Computed values

interstitial diffusion of H along the (10$\bar{1}$2) twin boundary of WC-type TaN / DFT (PBEsol) (remark: not checked against measurements) / E$_{seg}$ relative to the same defect in bulk TaN (negative = bound) -1.33 eV